open-framework Si (Si24) (Cmcm), +1.6% uniaxial strain along [001], other dimensions held; MS0; electron effective mass: 0.32 mₑ [observed: unstrained Si (phase not stated): electron mass 0.19 m_e (light electrons (smaller of two masses))]
ordered In0.375Ga0.5Al0.125P (Pm), [100]–[010] shear strain: +4.5%; GGA-PBEsol; direction-averaged hole mass mh (harmonic mean): 0.199 mₑ; E(ε) − E(0): 4.014 meV/atom; shear component of the stress tensor: 1.294 GPa
CoNiC2 (Pm); PET-OMat-S (machine-learned potential) (remark: without LO-TO splitting); ω_max(Γ): 1145 cm⁻¹
PbGe2SeTe2 (Immm); TM (remark: doubtful: it includes the strain energy of another functional's geometry); formation energy: -0.18 eV per atom
MgZrCo2 (Fm-3m), +1.5% biaxial strain in the (110) plane; OFR2; mean density of states in a window of roughly ±0.2 eV centred on EF: 0.375 states/eV per atom; mean Fermi velocity ⟨vF⟩: 3.143 10⁵ m/s
MnGeO3 (C2/c), spins alternating (001) planes; r²SCAN; density ρ: 4.925 g/cm3; mean nearest-neighbour distance: 1.820 Å [observed: MnGeO3 (orthopyroxene, Pbca): density 4.777 g/cm³ (calculated from lattice constants, X-ray diffraction)]
VRh (Cmmm); LDA; mean density of states in a window of roughly ±0.2 eV centred on EF: 0.802 states/eV per atom; mean Fermi velocity ⟨vF⟩: 2.661 10⁵ m/s
NiCoSn4 (I422); r²SCAN; mean atomic volume: 18.3 Å³/atom
RuInO4 (P21/c), +3% equibiaxial strain in (001); mBEEF (remark: doubtful: the average over energy may be far from the value at the Fermi level itself, and can even change the other way); mean density of states in a window of roughly ±0.4 eV centred on EF: 0.202 states/eV per atom
PuMg2 (Fd-3m); GGA-PBEsol; min. optical phonon freq. at Γ (imag. as negative): 58.29 cm⁻¹
PtAu15 (P-6m2); EAM (force field); C44: 21.62 GPa; Hill-averaged Poisson ratio: 0.418; longitudinal sound velocity vl (polycrystalline): 3.248 km/s; S-wave velocity of the polycrystalline material: 1.217 km/s; θD from elastic constants: 160.2 K
ZrTiSe2H2Br2 (R3m), -1.5% biaxial strain in the (0001) plane; HSE06+D3; computed minimum direct energy gap: 2.190 eV; E(ε) − E(0): 5.488 meV/atom; avg. in-plane stress (+ = tension): -3.195 GPa